First-principles data

Ta3RuAl2C (Fd-3m) by r²SCAN -> imaginary part of the dielectric constant due to interband transitions at 0.5 eV 99, imaginary part of the dielectric constant due to interband transitions at 0.75 eV 61, imaginary part of the dielectric constant due to interband transitions at 1 eV 26, imaginary part of the dielectric constant due to interband transitions at 1.25 eV 28, imaginary part of the dielectric constant due to interband transitions at 1.5 eV 21, imaginary part of the dielectric constant due to interband transitions at 2 eV 23
orthorhombic Pt2AuIn (Pmmm, orthorhombic) by r²SCAN -> imaginary part of the dielectric constant due to interband transitions at 0.5 eV 32, imaginary part of the dielectric constant due to interband transitions at 0.75 eV 33, imaginary part of the dielectric constant due to interband transitions at 1 eV 23, imaginary part of the dielectric constant due to interband transitions at 1.25 eV 22, imaginary part of the dielectric constant due to interband transitions at 1.5 eV 20, imaginary part of the dielectric constant due to interband transitions at 2 eV 15
tetragonal SrAuAl6 (P4/mmm, tetragonal) by r²SCAN -> imaginary part of the dielectric constant due to interband transitions at 0.5 eV 36, imaginary part of the dielectric constant due to interband transitions at 0.75 eV 28, imaginary part of the dielectric constant due to interband transitions at 1 eV 32, imaginary part of the dielectric constant due to interband transitions at 1.25 eV 25, imaginary part of the dielectric constant due to interband transitions at 1.5 eV 23, imaginary part of the dielectric constant due to interband transitions at 2 eV 22
tetragonal Ba2Zn5Ga3 (P-4m2, tetragonal) by r²SCAN -> imaginary part of the dielectric constant due to interband transitions at 3 eV 12, imaginary part of the dielectric constant due to interband transitions at 5 eV 5.1
ScNiRhCu (Pmmm) by r²SCAN -> imaginary part of the dielectric constant due to interband transitions at 3 eV 16, imaginary part of the dielectric constant due to interband transitions at 5 eV 7.8
HfNb2Ga4 (I4/mmm) by r²SCAN -> imaginary part of the dielectric constant due to interband transitions at 3 eV 17, imaginary part of the dielectric constant due to interband transitions at 5 eV 12
orthorhombic Sr2Pt3Zn4 (Cmce, orthorhombic) by r²SCAN -> imaginary part of the dielectric constant due to interband transitions at 3 eV 11, imaginary part of the dielectric constant due to interband transitions at 5 eV 5.6
Sc3Pd4Ge2Si2 (Immm) by r²SCAN -> imaginary part of the dielectric constant due to interband transitions at 0.5 eV 27, imaginary part of the dielectric constant due to interband transitions at 0.75 eV 18, imaginary part of the dielectric constant due to interband transitions at 1 eV 13, imaginary part of the dielectric constant due to interband transitions at 1.25 eV 19, imaginary part of the dielectric constant due to interband transitions at 1.5 eV 25, imaginary part of the dielectric constant due to interband transitions at 2 eV 19
monoclinic Ag5Zn7 (C2/m, monoclinic) by r²SCAN -> imaginary part of the dielectric constant due to interband transitions at 0.5 eV 125, imaginary part of the dielectric constant due to interband transitions at 0.75 eV 60, imaginary part of the dielectric constant due to interband transitions at 1 eV 28, imaginary part of the dielectric constant due to interband transitions at 1.25 eV 15, imaginary part of the dielectric constant due to interband transitions at 1.5 eV 11, imaginary part of the dielectric constant due to interband transitions at 2 eV 15
La2NiPdP2 (P-6m2) by r²SCAN -> imaginary part of the dielectric constant due to interband transitions at 3 eV 9.6, imaginary part of the dielectric constant due to interband transitions at 5 eV 7.3
ScTiRh4Al2 (P4/mmm) by r²SCAN -> imaginary part of the dielectric constant due to interband transitions at 0.5 eV 12, imaginary part of the dielectric constant due to interband transitions at 0.75 eV 13, imaginary part of the dielectric constant due to interband transitions at 1 eV 20, imaginary part of the dielectric constant due to interband transitions at 1.25 eV 25, imaginary part of the dielectric constant due to interband transitions at 1.5 eV 22, imaginary part of the dielectric constant due to interband transitions at 2 eV 20
tetragonal MoMn2GeN (P4/mmm, tetragonal) by r²SCAN -> imaginary part of the dielectric constant due to interband transitions at 0.5 eV 62, imaginary part of the dielectric constant due to interband transitions at 0.75 eV 38, imaginary part of the dielectric constant due to interband transitions at 1 eV 36, imaginary part of the dielectric constant due to interband transitions at 1.25 eV 29, imaginary part of the dielectric constant due to interband transitions at 1.5 eV 27, imaginary part of the dielectric constant due to interband transitions at 2 eV 20